DFT results

[DFT-r2SCAN] SrAl2Ge2O8 (space group P-3) (remark: without LO-TO splitting): maximum zone-center phonon frequency (no LO-TO splitting) = 1080 1/cm
[CHGNet 0.3.0 (machine-learned potential)] LaLuV2O8 (space group I-4m2, No. 119): lowest ω_opt(Γ) (< 0 if imaginary) = 85.53 1/cm
[PET-OMAD-S (machine-learned potential)] Ti3BC3 (space group P4/mmm): incompressibility = 212 GPa
[DFT-r2SCAN] BiSbS2O2 (space group Cmcm, No. 63): orientationally averaged effective hole mass (harmonic average) = 0.717 mₑ, largest normal-mode wavenumber at the simulation cell's Brillouin-zone center = 522.2 1/cm
[HISS] SrCuAs (space group P6_3/mmc, No. 194): average volume per atom = 22.4 Å^3/atom
[DFT (LDA)] perovskite KMgF3 (space group Pm-3m, No. 221): theoretical E_gap = 7.27 eV
[DFT-r2SCAN] InAl2PAs2 (space group P3m1), -1% uniaxial strain along [0001]: avg. transverse strain ε_T = 0.217 %
[optB88-vdW] WAlS4 (space group Cmmm, No. 65), sheared by +3.6% between the [100] and [001] axes (remark: without LO-TO splitting): maximum zone-center phonon frequency (no LO-TO splitting) = 439 1/cm
[DFT-HSE06] AlRuGa (space group Pmmm, No. 47) (remark: without LO-TO splitting): maximum zone-center phonon frequency (no LO-TO splitting) = 375 1/cm
[DFT-PBEsol] RbLiZrF6 (space group P312, No. 149): static k value = 6.2
[DFT-r2SCAN] Al2PAs (space group Pmc2_1, No. 26), +1% uniaxial deformation along [100]: E(ε) − E(0) = 0.858 meV/atom, uniaxial stress (tension positive) = 1.265 GPa
[rigid-ion Morse (force field)] rock-salt BaO (space group Fm-3m, No. 225), +1% biaxial strain parallel to (001), zero out-of-plane strain: E(ε) − E(0) = 1.932 meV/atom, direction-averaged in-plane stress σ_ip (positive for tension) = 1.443 GPa